Simulation summary

[rev-vdW-DF2] ScGaN2 [R-3m], keeping the ScAlN2 lattice: frequency of the lowest Γ-point optical mode (negative values denote imaginary frequencies) = 142.0 cm-1
[EAM (force field)] Pt2Al [P6_3/mmc] (remark: doubtful: it relaxed to a cell whose proportions differ from the given one's by over 8%): frequency of the lowest Γ-point optical mode (negative values denote imaginary frequencies) = -38.54 cm-1
[optB88-vdW] carbon (C) [Fmmm], ε_[100] = +2%, uniaxial: frequency of the lowest Γ-point optical mode (negative values denote imaginary frequencies) = 844.5 cm-1
[PBE+D3(BJ)] Ga4TeSe3 [P3m1]: frequency of the lowest Γ-point optical mode (negative values denote imaginary frequencies) = 22.59 cm-1
[GGA-PBE] fluorite cadmium(II) fluoride [Fm-3m]: frequency of the lowest Γ-point optical mode (negative values denote imaginary frequencies) = 196.4 cm-1, average electronic part of the relative permittivity = 2.849, polarization-averaged long-wavelength refractive index = 1.688, signed birefringence (n_ε − n_ω) = 0.000 [lab value: electronic permittivity 2.4 (fluorite), refractive index 1.56 (at 589 nm, 298 K)]
[MACE-MPA-0 (machine-learned potential)] magnesium germanium nitride (MgGeN2) [R3m], +0.75% isotropic strain within the (0001) plane: frequency of the lowest Γ-point optical mode (negative values denote imaginary frequencies) = 150.1 cm-1
[r²SCAN] zirconium mononitride (ZrN) [P6_3/mmc], +1.6% biaxial strain in (0001), no Poisson relaxation: frequency of the lowest Γ-point optical mode (negative values denote imaginary frequencies) = 163.3 cm-1
[Stillinger-Weber (force field)] CdZn3SeTe3 [P3m1], under 3 GPa pressure: frequency of the lowest Γ-point optical mode (negative values denote imaginary frequencies) = 41.75 cm-1